Computed values

r2SCAN+rVV10 predicts that Sb2SiSe7 [P-1, triclinic] has a volume of 31.4 Å³/atom.
r2SCAN+rVV10 gives RuZrF8 [Cmmm, orthorhombic] a volume of 12.6 Å³/atom.
r2SCAN gives Sr3WP4 [P21/c] a heat of formation of -1.01 eV atom⁻¹.
r2SCAN+U predicts that Bi4Co3IO14 [Cm] has a B_0 of 102 GPa.